Calculated properties

With r2SCAN with HSE06 band edges, we obtain for a Ga vacancy defect (Vac$_{Ga}$) in strontium gallium tantalate (space group No. 87) a (1+/3−) CTL above the VBM of 1.23 eV and a (1+/3−) CTL below the CBM of 4.43 eV.
Calculations on a P vacancy defect (Vac$_{P}$) in K$_{2}$AuP (space group No. 63) with r2SCAN+rVV10 with HSE06 band edges yield a (1+/0) CTL above the VBM of 1.46 eV and a (1+/0) CTL below the CBM of 0.03 eV.